First-principles data

With HSE06, we obtain for ScCuO$_{2}$ (space group C2/m) a median photon energy hν for optical transitions of 8.298 eV.
Calculations on K$_{2}$Rb$_{2}$SSe (space group P4mm) with PBEsol yield a median photon energy hν for optical transitions of 5.169 eV.
With TM, we obtain for NaBC (space group P63/mmc) a median photon energy hν for optical transitions of 3.192 eV.
Calculations on NaAgGa$_{2}$O$_{4}$ (space group R$\bar{3}$m) (1 + 1 superlattice) with HSE06 yield a median photon energy hν for optical transitions of 7.766 eV.
Calculations on CuK2RbSe2 (space group I4/mmm) with HSE06+BSE yield a median photon energy hν for optical transitions of 4.876 eV.
Calculations on BiNbO4 (space group C2) (on the lattice of BiVO4) with r2SCAN yield a median photon energy hν for optical transitions of 7.395 eV.
Calculations on LiSrP (space group P63/mmc) with mBJ yield a median photon energy hν for optical transitions of 4.680 eV.
With r²SCAN+D3(BJ), we obtain for Na2CdOTe (space group P4/mmm) a median photon energy hν for optical transitions of 4.091 eV.
With HSE06, we obtain for alpha-AgGaO2 (space group R-3m) a median photon energy hν for optical transitions of 6.876 eV.
With rMGGAC, we obtain for Na$_{2}$HgTe$_{2}$ (space group I4/mmm) a median photon energy hν for optical transitions of 5.193 eV.
With r2SCAN, we obtain for KNaLi$_{2}$Se$_{2}$ (space group P4mm) a median photon energy hν for optical transitions of 6.584 eV.
Calculations on KSrSb (space group P4/nmm) (on the lattice of KCaSb) with WC yield a median photon energy hν for optical transitions of 3.278 eV.